First-principles data

compound; symmetry; case; functional; donor transition level below the conduction band minimum [eV]; acceptor level of interstitial hydrogen above the valence-band maximum [eV]; deepest defect energy level (above the VBM or below the CBM, whichever is closer) [eV]
In2HfI6; P21/c; hydrogen interstitial defect (H(i)); r2SCAN+rVV10, against HSE06's band edges; 1.33; 0.89; 0.89